{"formula": "copper", "sg": "Fm-3m", "case": "pair of substitutional silver (replacing copper) and interstitial hydrogen atoms, 108-site supercell, 2.05 Å apart, sharing 4 host neighbours, H beside 5 Cu", "xc": "r²SCAN", "change in the relaxation volume on pairing [Å³]": 0.2, "largest displacement of a host atom [Å]": 0.09, "Bader charge of Ag [e]": -0.13, "shortest Ag-Cu distance [Å]": 2.56, "displacement of Ag off the lattice site [Å]": 0.08, "Bader charge of H [e]": -0.26}